DFT results

r2SCAN with HSE06 band edges predicts that Re replacing Al (Re_Al) in ordered AlSb0.125As0.875 in F-43m, cubic (ordered alloy, 16e Wyckoff site, As3Sb1 coordination, average bond length 2.49 Å, chemical potentials of the pure elements) (remark: not checked against measurements) has a formation energy with Fermi level in mid gap of 3.88 eV and a most stable charge with Fermi level in mid gap of 0.00 e. HSE06 gives La on Cd's site in zinc-blende CdTe in F-43m (with the pure elements as reservoirs) (remark: a hybrid suits this metal reservoir poorly; not checked against measurements) a formation energy with Fermi level in mid gap of -1.84 eV, a most stable charge with Fermi level in mid gap of 1 e and a formation energy with Fermi level at valence band top (charge +1) of -2.63 eV. rev-vdW-DF2 with HSE06 band edges gives Sr replacing Ge (Sr_Ge) in alpha-GeSe in Pnma, orthorhombic (chemical potentials referenced to the elemental phases) (remark: not checked against measurements) a formation energy with Fermi level in mid gap of -3.21 eV and a most stable charge with Fermi level in mid gap of 0.00 e. rev-vdW-DF2 with HSE06 band edges gives an interstitial W atom (W_i) in ordered AlSb0.75As0.25 in P-43m, cubic (chemically ordered alloy, elemental reservoirs (Δμ_i = 0 for all species)) (remark: a lower state may be missing; not checked against measurements) a formation energy with Fermi level in mid gap of 3.78 eV and a most stable charge with Fermi level in mid gap of 1 e.